Q: What does r²SCAN give for the Ni-B pair (Ni on Cu's site and interstitial B) in Cu [Fm-3m] (108-site supercell, 4.03 Å apart, sharing 1 host neighbour, B beside 6 Cu)?
A: The closest B-Cu contact is 1.94 Å.